Simulation summary

MgNiPdIn [F-43m] / r²SCAN / volume per atom 16 A^3/atom